Formula	Space group	Functional	Result	experiment
CoIrO4	Cmmm	r²SCAN+U	theoretical bandgap energy 0.00 eV	-
C16H10O10Zn2	#2	r²SCAN+rVV10	second-order elastic constant C11 57.8 GPa; second-order elastic constant C12 24.3 GPa; second-order elastic constant C13 30.0 GPa; second-order elastic constant C22 47.2 GPa; second-order elastic constant C23 15.0 GPa; second-order elastic constant C33 45.8 GPa	-
BaPtBr4	#119	r²SCAN+rVV10	shortest Pt–Br distance 2.45 Å; shortest Ba–Br distance 3.28 Å	-
MgO	#156	r²SCAN	modulus of elasticity in shear 52.2 GPa; elastic modulus 137 GPa; Poisson's ratio (μ) 0.32; ρ 2.82 g cm⁻³; bulk modulus 125 GPa; universal anisotropy 0.03	MgO (Fm-3m): Young's modulus = 310 GPa (ceramic, typical value), density = 3.579 g/cm³ (single crystal, 298 K); MgO (halite, Fm-3m): bulk modulus = 162 GPa; MgO (periclase, Fm-3m): shear modulus = 131 GPa (298 K, isotropic aggregate (VRH)); MgO (rock salt, Fm-3m): Poisson's ratio = 0.182 (298 K, Hill average from single-crystal constants, ultrasonic pulse)
CdGaCl5	#15	r²SCAN+rVV10	energy above the hull (EAH) 52 meV per atom; E_coh 2.92 eV atom⁻¹; ρ 3.13 g cm⁻³	-
Sc2CuGa2	C2/m	r²SCAN	Sc 3d projected DOS at the Fermi level (states/eV per Sc atom) 0.78; Cu 3d projected DOS at the Fermi level (states/eV per Cu atom) 0.11; Ga 4s projected DOS at the Fermi level (states/eV per Ga atom) 0.013; Ga 4p projected DOS at the Fermi level (states/eV per Ga atom) 0.29	-
MnMo2S4	#12	r²SCAN	number of 3d electrons per manganese atom in filled states 5.3; mean energy of the filled manganese 3d states measured from the valence band edge -3.65 eV; number of 4d electrons per molybdenum atom in filled states 5.1; mean energy of the filled molybdenum 4d states measured from the valence band edge -3.44 eV; number of 3p electrons per sulfur atom in filled states 4.6; mean energy of the filled sulfur 3p states measured from the valence band edge -4.57 eV	-
Nb4VMn5	#123	r²SCAN	electric field gradient Vzz at V 0.10 ×10²¹ V/m²; ηQ(V) 0.00; magnitude of e²qQ/h at the V site 0.132 MHz; highest V NQR frequency 0.028 MHz	-
CoSi	#14	r²SCAN	400–700 nm absorption cross section per volume of a sphere in water in the small-particle limit 12 μm²/μm³; 700–1350 nm absorption cross section per volume of a sphere in water in the small-particle limit 3.8 μm²/μm³	-
La2FeIn8	P4/mmm	r²SCAN	maximum spin moment within an atomic sphere 2.72 μB	-
Fe2SnI8	#12	r²SCAN+U+rVV10	shortest Fe–I distance 2.51 Å; shortest Sn–I distance 3.14 Å	-
Sc2RuPt3Si4	#115	r²SCAN	cell volume per atom 16.1 A^3/atom	-
Bi3Se2S2Cl	#12	r²SCAN+rVV10	electron band mass 0.18 m0	-
CsIn2NpCl6	#146	HSE	theoretical bandgap energy 3.61 eV	-
Rb2NaZrOF5	#107	r²SCAN + SOC	magnitude of the valence-band spin splitting 0.00 meV; conduction-band spin splitting Δc 0.00 meV	-
La3Au5Zn6	#71	r²SCAN	Im ε_inter at ħω = 0.5 eV 91; Im ε_inter at ħω = 0.75 eV 57; Im ε_inter at ħω = 1 eV 47; Im ε_inter at ħω = 1.25 eV 33; Im ε_inter at ħω = 1.5 eV 27; Im ε_inter at ħω = 2 eV 17	-
SrPdAuGa2	#129	r²SCAN	modulus of elasticity in shear 19.3 GPa; elastic modulus 53.7 GPa; Poisson's ratio (μ) 0.39; ρ 8.51 g cm⁻³; bulk modulus 82.1 GPa; universal anisotropy 1.9	-
Na2UCl6	#136	r²SCAN+U	magnetization M 0.22 μ_B/atom	-
LaIrPdAs2	P4/nmm	r²SCAN	number of 5d electrons per lanthanum atom in filled states 2.1; occupied La 5d band center relative to the Fermi level -2.80 eV; number of 4f electrons per lanthanum atom in filled states 0.2; occupied La 4f band center relative to the Fermi level -1.89 eV; number of 5d electrons per iridium atom in filled states 7.9; occupied Ir 5d band center relative to the Fermi level -3.33 eV	-
C4H10SeSn	#14	r²SCAN+rVV10	mean energy of the filled hydrogen 1s states measured from the valence band edge -5.62 eV; number of 4p electrons per selenium atom in filled states 4.1; mean energy of the filled selenium 4p states measured from the valence band edge -2.73 eV	-
urea phase I (CH4ON2)	-	r²SCAN+rVV10	mean net atomic charge of C from Bader analysis 2.03 e; mean net atomic charge of H from Bader analysis 0.49 e; mean net atomic charge of O from Bader analysis -1.31 e; mean net atomic charge of N from Bader analysis -1.33 e	-
Ba2Ir2SnSi	#99	r²SCAN+rVV10	incompressibility 32 GPa	-
Cs2TeBr	#63	r²SCAN+rVV10	electronic density of states N(EF) with SO coupling 0.09 per eV per atom	-
Fe2Rh3Cu	#123	r²SCAN	real part ε1 of the complex permittivity for 633 nm light 0.02; imaginary dielectric function ε2(633 nm) 33	-